Computed values

We ran PBE0-D3(BJ)//ωB97X-D3(BJ) on the gas-phase electron-impact dissociative ionization PCl2(NiPr2) + e⁻ → Cl⁺ + PCl(NiPr2) + 2e⁻ (remark: not checked against measurements) and found that its thermochemical reaction threshold ΔE(0 K) is 16.46 eV.

When the band of the symmetric Ge-H stretch of GeH3 bonded to Si (mixed with the symmetric Ge-H stretch of GeH3 bonded to Ge; one mode per cell) at the reacting site after the step Ge2H6(g) → GeH3* + GeH3* (at two bonded surface atoms (bare Si and bare Ge)) on otherwise H-terminated Si(110) (simulation cell of 1.3 nm²) is calculated with r²SCAN+rVV10 (remark: the product may have lower forms), the bond length averaged over the stretching bonds is 1.533 Å, the Cartesian force constant of the bonded pair projected onto the bond axis is 15.4 eV/Å² and the proportion of the band due to the named motion is 76 %.

We ran G0W0@ωB97X-D3(BJ)//ωB97X-D3(BJ) on gaseous AlH(SiH3) (name: hydrido(silyl)aluminium) (remark: not checked against measurements) and found that its ionization energy of occupied level 1, counted from the highest, degenerate levels grouped is 7.7 eV, its ionization energy of occupied level 2, counted from the highest, degenerate levels grouped is 10.0 eV, its ionization energy of occupied level 3, counted from the highest, degenerate levels grouped is 10.4 eV, its ionization energy of occupied level 4, counted from the highest, degenerate levels grouped is 12.5 eV, its ionization energy of occupied level 5, counted from the highest, degenerate levels grouped is 13.2 eV and its ionization energy of occupied level 6, counted from the highest, degenerate levels grouped is 13.8 eV.

We ran r²SCAN+rVV10//rev-vdW-DF2 on the reaction ZrCp2Cl2* + Al(CH3)3* → ZrCp2Cl* + Al(CH3)3Cl* on Al-terminated D023-ZrAl3(110) (remark: the same calculation in rev-vdW-DF2 missed its lab check; the path may rise further; only an estimate, as no saddle converged) and found that its activation barrier with respect to the separately adsorbed reactants is 0.83 eV.